1. tetragonal Li2MgSnS4 in I-4, no. 82: PET-MAD-S 1.6 (machine-learned potential) frequency of the lowest Γ-point optical mode (negative values denote imaginary frequencies) 116.7 cm-1
2. orthorhombic V2AlB2 in Cmmm, no. 65, cell parameters taken from Mn2AlB2: PBEsol+SOC DOS within ~0.2 eV of EF 0.868 states/eV per atom, largest local magnetic moment (spin contribution) 0.180 μ_B, magnitude of the largest atomic orbital magnetic moment 0.001 μ_B
3. orthorhombic TiVCr2N4 in Pmm2, no. 25: mBEEF magnetization M 0.8 μB/atom
4. monoclinic CdHfNbC in P2/m, no. 10: DFT (r2SCAN) calculated density 9.927 g/cm³, average nearest-neighbor distance 2.421 angstrom, a-axis length 5.560 angstrom, lattice parameter b 3.224 angstrom, cell length c 7.623 angstrom, β (conventional cell) 104.3 deg
5. tetragonal ZnPd2In in P4/mmm, no. 123: PET-OMat-S (machine-learned potential) frequency of the lowest Γ-point optical mode (negative values denote imaginary frequencies) 86.97 cm-1
6. NdBr3 in Cmcm: TASK largest local magnetic moment (spin contribution) 2.946 μ_B
7. K2Cd2STeSe in Cm, +1.5% biaxial strain in the (001) plane, other dimensions held: hybrid DFT (HSE06) average nearest-neighbor distance 2.782 angstrom, shortest Se–neighbor distance in the first coordination shell 2.732 angstrom, first-shell Se bond distance (max.) 2.750 angstrom
8. cubic CuGaC4N4 in P-43m, no. 215: DFT (PBEsol) electron effective mass m* 2.31 m₀